Calculated properties

formula & method & remark & log10 of the forward rate coefficient in s⁻¹ at 200 °C & log10 of the forward rate coefficient in s⁻¹ at 300 °C & log10 of the forward rate coefficient in s⁻¹ at 400 °C & log₁₀(k_−1/s⁻¹), reverse step, per site with θ = 1 for each reacting adsorbate, T = 300 °C \\
\hline
H transfer from EtCp* to the Mo(110) surface to form cyclo[C(CHCH$_{3}$)CHCHCHCH]* and H* & harmonic transition-state theory on optB88-vdW//rev-vdW-DF2 & the same calculation in rev-vdW-DF2 missed its lab check on barriers & 12.2 & 12.3 & 12.4 & 6.5 \\